DFT results

Task: estimate the PBEsol result for CaMgSi2Ge (Pm).
Answer: V/N 22.8 A^3/atom

Task: estimate the WC result for tetragonal barium lead strontium oxide Ba$_2$PbSrO$_4$ (No. 123).
Answer: m$_e$* 0.37 mₑ